compound	space group	method	result
hexagonal TiMn₂	P6₃/mmc	r²SCAN	largest atomic moment 2.85 μB; magnetisation 0.00 T; size of the spin polarisation at Fermi level 0.0 %; lead of parallel spins over the best other order -134 meV per magnetic atom
cubic MnFe₂Au	Fm-3m	r²SCAN	largest atomic moment 3.67 μB; magnetisation 0.00 T; size of the spin polarisation at Fermi level 0.0 %; lead of parallel spins over the best other order -19.5 meV per magnetic atom
orthorhombic Co₃(BO₃)₂	Pnnm	r2SCAN+U	largest atomic moment 2.63 μB
tetragonal Ba₂Cu₃O₄Br₂	I4/mmm	PBE	largest atomic moment 0.40 μB; magnetisation 0.04 T; size of the spin polarisation at Fermi level 45 %; lead of parallel spins over the best other order -2 meV per magnetic atom